Simulation summary

DFT (LDA) predicts that GeSi7 (P-43m) (-0.75% biaxial strain in the (001) plane) has a total energy per atom referenced to zero strain of 1.136 meV/atom and an avg. in-plane stress (+ = tension) of -1.250 GPa.
MEAM (force field) gives MnFe2Co2 (Fmmm) (-3% biaxial strain in the (001) plane, other dimensions held) a total energy per atom referenced to zero strain of 30.46 meV/atom and an avg. in-plane stress (+ = tension) of -15.21 GPa.